Simulation summary

Mo(110), with half a layer of O in threefold hollows (2×1), surface Mo atom (bonded to O and 10 Mo, and to Cl of the adsorbate; 1.1 Å below the adsorbate-free surface's top heavy atom; one of 4 alike) beside reacted HfCl4 (split into Cl3Hf (on Mo and O) and Cl (on Mo)), coverage 0.89 per nm²
functional: r2SCAN+rVV10
remark: other products may be lower
r(Mo-O): 2.35 Å
smallest bond length d(Mo–Mo): 2.56 Å
d_max(Mo–Mo): 3.27 Å
molybdenum–chlorine bond distance to the adsorbate: 2.64 Å

Ga-Zn-O in the amorphous phase (Ga:Zn at. ratio 1:5), Zn atom (bonded to 4 O at 1.95 to 2.08 Å), non-defective cell, melt-quench realization 2
functional: HSE06 on r2SCAN geometries
remark: such values missed their lab check; a learned potential made the glass
⁶⁷Zn quadrupole coupling constant (C_Q): 21.5 MHz

c-BN, boron-site carbon, charge 0, spin 1/2, about C3v symmetry, nucleus: C with 3 N at 1.46 Å, part of the defect and with the most spin
functional: r2SCAN on HSE06 geometries
remark: this charge is never the stable one
net spin within the atom's Voronoi cell: 0.552 electrons

1T-PtTe2, r2SCAN-relaxed structure
functional: LAK
remark: without dispersion, so weakly bound layers or chains may lie too far apart
specific Sharvin conductance, (0001) plane: 0.313 ×10¹⁵ S/m²
specific Sharvin conductance, (10-10) plane: 0.281 ×10¹⁵ S/m²
specific Sharvin conductance, (11-20) plane: 0.284 ×10¹⁵ S/m²
specific Sharvin conductance, (10-11) plane: 0.287 ×10¹⁵ S/m²

amorphous InGaZnO_x (In/Ga/Zn molar ratio 1/1/2), Ga atom (neighbours O at 1.81, 1.85, 1.88 and 1.94 Å; nearest metal Zn at 2.82 Å; 2.52 Å from the defect) at interstitial H (charge 0; as H on metal; nearest metals Zn at 1.8 Å, Zn at 1.8 Å, Ga at 2.5 Å, Zn at 2.9 Å and Zn at 3.0 Å)
functional: HSE06 on r2SCAN geometries
remark: a learned potential made the glass; the structure isn't a minimum in HSE06; this form is never the stable one in HSE06
s-like net spin within the atom's PAW radius: -0.003 electrons
p contribution to the atom's net spin in its projector augmented-wave (PAW) sphere: -0.005 electrons
local d spin magnetization in the PAW sphere: -0.001 electrons

Si(OEt)4 adsorbed on amorphous Al2O3 with 7.2 OH per nm², coverage 0.45 × 10¹⁴ cm⁻², molecular state
functional: RPBE-D3//r2SCAN+rVV10
remark: not checked against measurements; one small patch, and a learned potential made the glass; the surface is metastable, as it has a lower form
binding energy to the surface (negative if bound): -1.44 eV

clean Si(001)-2×1, reaction Sb (adatom) + Si (top layer) → Sb (top layer) + Si (adatom) (an adatom's exchange into the top layer), 2.36 nm² cell
functional: HSE06-D3(BJ)//r2SCAN+rVV10
remark: not checked against measurements; a bare dimer is flat rather than buckled in some state; its electronic state is in doubt; other bonds change too
activation energy barrier (Ea): 1.78 eV
reverse activation barrier Ea(rev): 1.61 eV

4H-SiC, silicon-site arsenic complexed with carbon-site nitrogen, 4H polytype, charge +1, spin 1/2, on the hexagonal site of C and the quasi-cubic site of Si, about Cs symmetry, nucleus: As with 3 C at 1.92 Å, part of the defect and with the most spin
functional: HSE06
remark: the isotropic part lacks core polarization; in a test radical the isotropic part was over 25% off the all-electron value
smallest-magnitude principal value of the ⁷⁵As hyperfine tensor: 1756 MHz
⁷⁵As A-tensor principal value (second largest in magnitude): 1758 MHz
principal HFCC A(⁷⁵As), greatest in magnitude: 2224 MHz

bare Cu(111) slab, reaction [C4H9S]* + Hf(OtBu)4 → OtBu* + [C4H9S]Hf(OtBu)3* (Hf(OtBu)4 = tetrakis(tert-butoxo)hafnium) at a full inhibitor layer of butanethiol (bound by BuSH → C4H9S* + ½ H2; 6.1 per nm²), supercell area of 1.48 nm²
functional: rev-vdW-DF2//r2SCAN+rVV10
remark: not checked against measurements; a higher saddle may lie on the way; a surface atom is drawn up, over an unknown barrier; an inhibitor lifts off the surface, over an unknown barrier; an unconfirmed saddle
ETS − E(separated reactants): 2.20 eV
ΔE‡ (from the adsorbed state): 2.71 eV

O interstitial defect in the vicinity of the orthorhombic HfO2(100)/a-SiO2 interface, 1.3 Å into the amorphous SiO2 from interface 1, bonded to 1 O + 1 Si at charge 0, bonded to 1 Hf + 1 Si at charge -2
functional: HSE06
remark: one site in one model; this method missed its lab check; includes rebonding
ΔQ (0/-2): 15.6 amu^½ Å

adsorbed W(OH)F4 + adsorbed H → adsorbed WF4 + adsorbed H2O on Si-terminated tetragonal WSi2(112)
functional: harmonic transition-state theory on r2SCAN+rVV10//rev-vdW-DF2
remark: the same calculation in rev-vdW-DF2 missed its lab check on barriers; only an estimate, as no saddle converged
log10(kf/s⁻¹) at 200 °C, per site at unit coverages: -12.0
log10(kf/s⁻¹) at 300 °C, per site at unit coverages: -7.2
log10(kf/s⁻¹) at 400 °C, per site at unit coverages: -3.9
log10 of the reverse rate coefficient in s⁻¹ per surface site at 300 °C, for unit coverages of the reacting species: 4.9

clean Si0.5Ge0.5(001)-2×1, band of the Si-Si stretch of SiH3 bonded to Si (mixed with the motion of the slab's own bonds; one mode per cell) at the reacting site after the step SiH4(g) → SiH3* + H* (at the two atoms of one dimer (bare Si and bare Si)), simulation cell of 2.5 nm²
functional: GGA-PBEsol
remark: the product may have lower forms
harm. freq.: 451 1/cm

reduced-density amorphous InGaZnO4 (ρ = 4.75 g cm⁻³), In atom (with a share of the trapped electrons; neighbours O at 2.08, 2.17, 2.27 and 2.54 Å; nearest metal Ga at 2.61 Å; 1.46 Å from the defect) at an O vacancy (charge 0; the missing O was bonded to 2 In and 1 Ga; nearest metals In at 1.5 Å, Ga at 1.9 Å, Zn at 3.0 Å, In at 3.1 Å and Ga at 3.4 Å)
functional: LAK on r2SCAN geometries
remark: such values missed their lab check, which had only other elements; a learned potential made the glass; includes a lasting rearrangement of the glass; the sign means little, as η is near 1
nuclear quadrupole interaction constant C_Q(¹¹⁵In): -353 MHz
EFG asymmetry parameter η: 0.95

SiClF2* on Si-terminated TaSi2(10-12)
functional: r2SCAN+rVV10//rev-vdW-DF2
remark: the same calculation in rev-vdW-DF2 missed its lab check
E_form using HF, SiH4, HCl and H2 gases as references: -4.26 eV

cubic Al (Fm-3m), gold on a lattice site
functional: r²SCAN
point-defect relaxation volume from a 216-site supercell calculation: 0.6 Å³
shortest defect–Al distance: 2.84 Å

In-Ga-O in the amorphous phase (In:Ga at. ratio 1:5), In atom (bonded to 5 O; 3.94 Å from the defect) at an O vacancy holding two H (charge +2; as one H on metal and a hydroxyl; the missing O was bonded to 1 In and 3 Ga; nearest metals Ga at 1.9 Å, Ga at 2.2 Å, Ga at 2.3 Å, In at 2.5 Å and Ga at 3.6 Å)
functional: HSE06 on r2SCAN geometries
remark: such values missed their lab check, which had only other elements; a learned potential made the glass
nuclear quadrupole interaction constant C_Q(¹¹⁵In): 342 MHz